initially clean Al(111) surface with H at a coverage of 1.2 × 10¹⁴ cm⁻², recoil ejection of AlH from the surface, kick along the outward normal to the group AlH as a whole, which has 9 Al-Al and 2 H-Al bonds to the surface and whose Al lies 0.86 Å below the highest atom, 0.83 nm² cell at 0 K by r2SCAN molecular dynamics (remark: not checked against measurements) -> estimated outward translational energy of the desorbed Al atom after a recoil of 4.734 eV 0.30 eV, estimated outward translational energy of the desorbed Al atom after a recoil of 5.262 eV 0.85 eV
amorphous ternary oxide containing gallium and zinc in a mole ratio of 5 to 1, O atom (neighbours Ga at 1.87 Å (which has 5 O), Ga at 1.89 Å (6 O), Ga at 1.99 Å (4 O); 3.58 Å from the defect) at interstitial H (charge -1; as H on metal; nearest metals Ga at 1.6 Å, Zn at 2.0 Å, Ga at 3.1 Å, Zn at 3.1 Å and Zn at 3.2 Å) by r2SCAN meta-GGA (remark: such values missed their lab check; a learned potential made the glass; usually not the lowest form at this charge; includes a lasting rearrangement of the glass) -> NQCC C_Q for ¹⁷O 4.12 MHz, quadrupolar asymmetry parameter η<sub>Q</sub> 0.57
beta-silicon nitride, Ir<sub>Si</sub> defect, charge -1, spin 1, about Cs symmetry, nucleus: N with 2 Si at 1.66 Å and 1 Ir at 2.03 Å, 2.03 Å from the atom with the most spin, mean of 2 alike by HSE06 hybrid DFT (remark: the ground state is unsure) -> smallest-magnitude principal value of the ¹⁴N hyperfine tensor 3.30 MHz, intermediate-magnitude principal value of the ¹⁴N hyperfine tensor 6.07 MHz, ¹⁴N hyperfine A-tensor eigenvalue with the largest absolute value 11.1 MHz, core-polarization contribution to the ¹⁴N isotropic hyperfine coupling constant -2.88 MHz
InAs (indium arsenide) (F-43m), pure shear stress on the (111) plane in the [11-2] direction by r2SCAN meta-GGA -> strain energy at 42% shear strain 210.7 meV/atom
amorphous 2:3:1 indium-gallium-zinc oxide, Zn atom (neighbours O at 1.93, 1.98 and 2.04 Å; H at 1.70 Å; nearest metal In at 2.88 Å; 1.7 Å from the defect) at an O vacancy holding one H (charge -1; as H on metal; the missing O was bonded to 2 In, 1 Ga and 1 Zn; nearest metals In at 1.7 Å, Zn at 2.2 Å, Ga at 2.3 Å, In at 3.1 Å and Ga at 3.4 Å) by LAK on r2SCAN geometries (remark: such values missed their lab check; a learned potential made the glass; it may ionize in a larger cell; metals trap two of the electrons, and in HSE06 such forms are almost never as stable as charge +1) -> QCC C_Q for Zn-67 -18.1 MHz, quadrupolar asymmetry parameter η<sub>Q</sub> 0.81
AlN (P63mc) with Bi on 2.78% of the N sites (1.3×10²¹ cm⁻³), periodic array of neutral dopants, at the undoped r2SCAN lattice, no spin-orbit coupling by LAK on r2SCAN geometries (remark: not checked against measurements) -> number of delocalized host-band carriers per dopant atom 0.00
low-density a-SiO<sub>2</sub>, reaction Si-O + HCl → Si-Cl + H-O of one molecule with one Si-O bond, single site chosen for a low-energy product: bond length 1.64 Å, Si under attack with 4 O neighbors, departing O with 2 Si neighbors and a bond angle of 134° by r2SCAN+rVV10 (remark: not checked against measurements; the glass is a bond-switching model) -> energy of the pre-reaction complex relative to the gas-phase molecule and the bare glass -0.29 eV
TiN/AlN/TiN stack in short circuit ((0001)-oriented wurtzite film, Ti-terminated (111) electrodes), 8 cation planes thick, rock-salt TiN strained to fit the film, abrupt single-domain model, with 2/3 N added for each outermost cation at its top interface, polarized toward the top interface by PBEsol on r2SCAN+rVV10 geometries (remark: the same calculation in HSE06 missed its lab check) -> electron Schottky barrier height with polarization pointing away from the interface 1.81 eV, Schottky barrier for electrons Φ<sub>Bn</sub> (P toward the contact) 2.57 eV, hole Schottky barrier height with polarization pointing away from the interface 2.43 eV, p-type Schottky barrier with polarisation pointing towards the interface 1.67 eV
ordered AlSb<sub>0.75</sub>As<sub>0.25</sub> (P-43m), I<sub>Sb</sub> defect, ordered phase of the alloy by DD-RSH-CAM -> r<sub>min</sub>(I–Al), charge state q = 0 2.79 Å, I off-site displacement, q = 0 0.06 Å
4H-SiC(0001), with one H on each top Si atom, after replacing 3.1 H per nm² by Br, reaction H(surface) + HBr(g) → Br(surface) + H2(g), 0.98 nm² cell by RPA@PBEsol//r2SCAN+rVV10 (remark: r2SCAN+rVV10 missed its lab check on metals; on the hexagonally stacked one of this polytype's two terraces) -> mean ΔE<sub>rxn</sub> from zero up to this coverage -0.92 eV
SiBrCl<sub>2</sub> adsorbate on the Si-terminated (021) surface of ZrSi<sub>2</sub> (axis setting c < a < b) by rev-vdW-DF2 -> q<sub>ads</sub> (Bader) -0.48 e, work function change upon adsorption at one adsorbate per 0.92 nm² -0.02 eV, wavenumber of the stiffest harmonic adsorbate mode 528 cm-1
wurtzite gallium nitride, Ca<sub>Ga</sub>–Cd<sub>Ga</sub>, charge +1, spin 3/2, about C1 symmetry, nucleus: Ga with 4 N at 1.91 to 1.94 Å, 5.45 Å from the atom with the most spin by HSE06 hybrid DFT (remark: a state with opposed spins is lower; the ground state is unsure; the isotropic part lacks core polarization) -> smallest-magnitude principal value of the ⁶⁹Ga hyperfine tensor -31.0 MHz, ⁶⁹Ga principal hyperfine coupling constant (second largest in magnitude) -31.6 MHz, largest-magnitude principal value of the ⁶⁹Ga hyperfine tensor -32.5 MHz
the reactant complex of the gas-phase ligand exchange TiHCpCl2 + AlH3 → TiH2CpCl + AlH2Cl, singlet by PBE0-D3(BJ)//ωB97X-D3(BJ) (remark: not checked against measurements) -> H<sub>rel</sub> (298 K, separated reactants as zero) -122.0 kJ/mol
In/Mo co-substituted anatase TiO<sub>2</sub> with 2 In and 1 Mo on the Ti sublattice per 16 f.u., lowest-energy configuration found, zero stress by HSE06 on r2SCAN+rVV10 geometries (remark: the same calculation in r2SCAN+rVV10 missed its lab check; the rutile cell can't hold a distortion that may lower it; these methods wrongly put other TiO2 phases below rutile) -> E<sub>rel</sub> (rutile reference) -63.2 meV per formula unit
pristine (111) facet of Au, ordered monolayer of the phosphonic acid C11H23O3P (R-PO(OH)2 → RPO3H* + ½ H2, R = undec-10-enyl), 4.58 molecules/nm², 1 per cell by rev-vdW-DF2 (remark: without the herringbone reconstruction) -> number of gauche defects in the chains 0 per cell, ⟨N<sub>bonds</sub>⟩ (molecule–surface) 2 per molecule, mean molecule–substrate oxygen–gold bond distance 2.27 Å
NbSi<sub>2</sub> (niobium disilicide) (P6<sub>2</sub>22), Ge<sub>Nb</sub> defect, chemical potentials bounded by the elemental phases or spontaneous vacancy formation, competing compounds not considered by RPBE on r2SCAN geometries (remark: not checked against measurements) -> Ge impurity formation energy in the Nb-rich limit, referenced to bulk Ge 4.74 eV, Ge impurity formation energy in the Si-rich limit, referenced to bulk Ge 3.16 eV
RuSi (Pm-3m), Pt on Ru's site, rich limits set by the pure elements or spontaneous vacancies, ignoring other compounds by optB86b-vdW on r2SCAN geometries (remark: not checked against measurements; may not be converged with the cell's size) -> Pt impurity formation energy in the Ru-rich limit, referenced to bulk Pt 0.66 eV, Pt impurity formation energy in the Si-rich limit, referenced to bulk Pt 0.06 eV
amorphous ternary oxide containing gallium and zinc in a mole ratio of 1 to 5, Zn atom (bonded to 4 O at 1.87 to 2.13 Å), non-defective cell, melt-quench realization 7 by HSE06 on r2SCAN geometries (remark: such values missed their lab check; a learned potential made the glass) -> QCC C_Q for Zn-67 25.7 MHz
w-aluminum nitride, B<sub>Al</sub>–V<sub>N</sub>, charge 0, spin 1/2, about Cs symmetry, nucleus: N with 1 B at 1.60 Å and 3 Al at 1.90 to 1.94 Å, 1.6 Å from the atom with the most spin by HSE06 hybrid DFT -> smallest-magnitude principal value of the ¹⁴N hyperfine tensor 12.3 MHz, intermediate-magnitude principal value of the ¹⁴N hyperfine tensor 12.4 MHz, ¹⁴N hyperfine A-tensor eigenvalue with the largest absolute value 17.7 MHz, core-polarization contribution to the ¹⁴N isotropic hyperfine coupling constant -0.92 MHz
HfZrO4 (Pc), La on Hf's site next to a vacancy of O, polar orthorhombic phase, Hf and Zr in alternate (001) planes, charge +2, spin 1/2, on the O site with 2 Hf and 1 Zr at a mean 2.11 Å, about C1 symmetry, nucleus: Zr with 7 O at 2.05 to 2.23 Å, 3.16 Å from the atom with the most spin by HSE06 hybrid DFT (remark: the defect's images may have set the spin's place; the isotropic part lacks core polarization) -> anisotropic component (A∥ − A<sub>iso</sub>)/2 of the ⁹¹Zr hyperfine tensor -0.31 MHz
C_i at an asymmetric Σ27 GB in bcc W ((1 -4 1)/(-11 -4 5), 35.4°), site at rank 55 of 77 in descending stability according to a machine-learned interatomic potential, solute atoms per area 0.78 nm⁻² by r2SCAN meta-GGA (remark: may depend on the cell's size) -> shortest C–W interatomic distance 2.03 Å, C solute Bader net charge -1.63 e, V<sub>Vor</sub> of solute C 10.4 Å3
amorphous ternary oxide containing indium and zinc in a mole ratio of 1 to 1, metal atom (of those within 4 Å) whose 1s level changes most at an O vacancy (charge +2) by r2SCAN ΔSCF (remark: not checked against measurements; a learned potential made the glass; some sites include a lasting rearrangement of the glass) -> site-to-site variation (1σ) in the Zn 2p core-level shift across the 17 sites where the atom in question is Zn 0.33 eV
bare rutile-type SnO<sub>2</sub>(110), recoil ejection of Sn from the surface, Sn knocked outward at 0° to the surface normal, starting 1.59 Å below the highest atom, 5 Sn-O bonds to the substrate, 1.29 nm² supercell at 0 K by PBEsol on r2SCAN geometries (remark: not checked against measurements) -> ΔE for removal of neutral Sn to infinity (all atoms frozen) 14.51 eV
hydroxyl-terminated hexagonal La<sub>2</sub>O<sub>3</sub>(0001) with a surface OH density of 10.0 nm⁻², reaction OH* + HCOOH → O2CH* + H2O (surface group's replacement), 1.20 nm² simulation cell by rev-vdW-DF2//r2SCAN+rVV10 (remark: not checked against measurements; no saddle was found; the product isn't quite the equation's) -> maximum uphill energy along the full pathway through desorption, from any state to any later one 0.36 eV